{"formula": "YMnFeGe2", "sg": "I-4m2", "case": "+1.5% (001) biaxial strain, out-of-plane dimension fixed", "xc": "DFT (PBEsol)", "mean nearest-neighbor separation [Å]": 2.518, "minimum first-shell distance around Fe [Å]": 2.379, "largest Fe–ligand distance in the first coordination shell [Å]": 2.379}
{"formula": "Sc4P2SbAsO16", "sg": "Immm", "case": "+2.4% strain along the [010] axis, no transverse cell relaxation", "xc": "DFT (r2SCAN)", "mean nearest-neighbor separation [Å]": 1.817, "minimum first-shell distance around Sb [Å]": 1.900, "largest Sb–ligand distance in the first coordination shell [Å]": 2.054}